Computed values

1. Ta8Pt (space group I4/mmm), (100) surface, 4.8 Å film: r²SCAN average nearest-neighbor distance 2.711 Å, slab thickness between the outermost nuclei 2.887 Å, minimum interatomic distance 2.692 Å
2. CrB-type scandium monosilicide(100) surface, d_slab = 5.9 Å: LDA work function φ 4.1 eV
3. Y4Ga2O(100) surface (space group I4/mmm, no. 139), d_slab = 9.0 Å: r²SCAN (remark: doubtful: the cells may differ in a second way, such as a distortion that only some of them made, so their differences needn't come from the stated change) γ_surf 1.1 J m-2
4. ZnS (zinc sulfide) (space group P3m1, no. 156): RS-DDH computed largest energy gap near the Fermi level 3.644 eV, computed occupied-unoccupied gap 3.644 eV [observed: ZnS (β, zincblende, F-43m): band gap 3.84 eV]